Compound	System	Functional	Remark	Interlayer gap Δz between the interfacial atomic planes [angstrom]
monolayer ZrSSe on monolayer PtSe2, S-Zr-Se from the bottom, in AbC AbC stacking	stacking listed bottom to top, anions in uppercase, layers strained to a common in-plane lattice constant	rev-vdW-DF2	not checked against measurements; sensitive to the choice of valence shells	2.875